Compound; System; Functional; Shortest Gd–S bond length, q = +1 [Å]; Gd dopant offset from the lattice site at q = +1 [Å]
greenockite (cadmium sulphide); substitutional Gd impurity at the Cd site; DD-RSH-CAM; 2.64; 0.08